Calculated properties

| formula | space group | system | method | result |
|---|---|---|---|---|
| CaB<sub>4</sub>O<sub>7</sub> | R-3, rhombohedral | start: r²SCAN | G0W0 from r2SCAN | smallest direct energy gap from single-shot GW with r²SCAN orbitals and eigenvalues 8.46 eV; energy difference between the lowest direct and fundamental quasiparticle gaps (G₀W₀, r²SCAN starting point) 0.00 eV |
| Li<sub>2</sub>CdSiS<sub>4</sub> | Pmn2<sub>1</sub>, orthorhombic | - | r2SCAN, of the electrons alone, at long wavelengths | refractive index 2.086; birefringence 0.132 |
| cobalt tantalum oxide (CoTaO4) | I41md, No. 109 | - | r²SCAN | high-frequency dielectric constant 7.23; lowest optical phonon frequency 121 cm⁻¹; wavenumber of the highest vibrational mode at the Brillouin zone center with TO–LO splitting 867 cm⁻¹; largest principal refractive index 2.72; maximum principal-axis Born charge Z* for Ta 7.91 e |
| NaGeTaS<sub>5</sub> | P-1, triclinic | - | r2SCAN+rVV10 | formation energy per atom -0.90 eV per atom |
| K<sub>2</sub>Zn | Pnma, orthorhombic | - | r2SCAN+rVV10 | atomic volume 51.6 Å3/atom |
| SrRu<sub>2</sub>Sb<sub>2</sub> | I4/mmm, tetragonal | - | GGA-PBEsol | logarithmically averaged phonon energy ħω_log 12.4 meV; λ × mean-squared phonon energy 51 meV² |
| PbNb2CCl2 | P-3m1 | - | GGA-PBEsol | formation energy per atom -0.88 eV per atom |
| Zr2MoTc3 | R-3m | - | GGA-PBEsol | magnetization M 0.00 μB per atom |